r2SCAN gives barium ditelluride (I4/mcm) a formation energy from the elements of -1.43 eV/atom.